DFT results

- bare amorphous InGaZnO4, surface Zn atom (bonded to 3 O, and to Cl of the adsorbate; 1.2 Å below the adsorbate-free surface's top heavy atom) beside intact adsorbed SiCl4, coverage 0.86 per nm²: r2SCAN ΔSCF on r2SCAN+rVV10 geometries (remark: its lab check passed, but had no case like this; one small patch, and a learned potential made the glass; its calibration, in a metal, may not carry over; at best metastable, as a reacted form is lower) Zn 2p3/2 binding energy (referenced to the vacuum level of the adsorbate-free surface, calibrated to one measured line) 1028.30 eV